Calculated properties

HSE12s gives Zr4GeP2 [P21/m] a density of states within about 0.4 eV of the Fermi level of 0.377 states/eV per atom. vdW-DF3-opt2 gives oxygen on the nitrogen site (ON) in Hf2GeN [P63/mmc] (1 in 8) a density of states within about 0.4 eV of the Fermi level of 0.421 states/eV per atom. r²SCAN gives a neutral O interstitial in Y2ScAu2 [P4/mbm] (30-atom cell) a density of states within about 0.4 eV of the Fermi level of 0.992 states/eV per atom. r2SCAN+rVV10 predicts that aluminum on the iron site (AlFe) in Fe2BaC2 [I4/mmm] (1 in 10) has a density of states within about 0.4 eV of the Fermi level of 0.588 states/eV per atom. r2SCAN+SOC gives neutral hafnium on the rhodium site (HfRh) in Al2GaCuRh2Hf3 [Cm] (27-atom cell) a density of states within about 0.4 eV of the Fermi level of 0.443 states/eV per atom. HSE predicts that chlorine on the oxygen site (ClO) in Nb2O2F3 [C2/c] (1 in 8) (remark: doubtful: a missing or small moment may come from starting with too little spin, or none) has a density of states within about 0.4 eV of the Fermi level of 0.125 states/eV per atom. r2SCAN+SOC gives a neutral tellurium vacancy (VTe) (site 2 of 2) in PdSrTe [P-6m2] (36-atom cell) a density of states within about 0.4 eV of the Fermi level of 0.112 states/eV per atom. r2SCAN+rVV10 gives zinc on the nickel site (ZnNi) in Al5Ni2La [Immm] (1 in 8) a density of states within about 0.4 eV of the Fermi level of 0.314 states/eV per atom.